| compound | symmetry | system | theory | remark | result |
|---|---|---|---|---|---|
| GaInAu2Te4 | I-42m, #121 | at the lattice parameters of Ag2InGaTe4 | r2SCAN | - | average nearest-neighbour interatomic distance 2.725 Å; average Au-site bond length (4 nearest neighbors) 2.747 Å |
| RhAgS2 | R-3m, #166 | - | r2SCAN | - | formation energy per atom -0.49 eV atom⁻¹ |
| Au6PdAl | I4/mmm, #139 | - | LAK | doubtful: it includes the strain energy of another functional's geometry | formation energy per atom -0.10 eV atom⁻¹ |
| Au3SbSe4 | I-42m, #121 | - | r2SCAN | - | density 7.912 g/cm³; average nearest-neighbour interatomic distance 2.589 Å; cell length a 6.011 Å; c-axis length 11.95 Å; average Au-site bond length (4 nearest neighbors) 2.583 Å |